Calculated properties

[DFT (LDA)] TiZrN (No. 31), (100) facet, 7.9 Å slab (remark: doubtful: it includes the strain energy of another functional's geometry): surface energy = 2.78 J/m2
[DFT-PBEsol] CuNi, film, in (001) orientation,, film thickness ca. 8 Å, Miller–Bravais indices {10-11} in the underlying hexagonal lattice: net magnetic moment = 0.12 μB/atom
[mBEEF] RhNbTaTi (No. 99) (remark: doubtful: it includes the strain energy of another functional's geometry): formation energy = -0.39 eV/atom
[vdW-DF-cx] SnCdNaKS4 (No. 82), Ga incorporated on the Cd sublattice (GaCd), 1/4 substitution: substitution energy = 0.87 eV